First-principles data

Nb7S8 (No. 156) by PBEsol+DMFT at 600 K with a fixed double counting, paramagnetic -> paramagnetic DMFT band gap 0.0 eV, DMFT quasiparticle mass enhancement m*/mb 1.15, coefficient of the T-linear electronic heat capacity per formula unit in DMFT 27.3 mJ/(mol K²), largest DMFT instantaneous on-site magnetic moment (z component) 1.70 μ_B, largest long-time local moment (z component, paramagnetic DMFT) 0.22 μ_B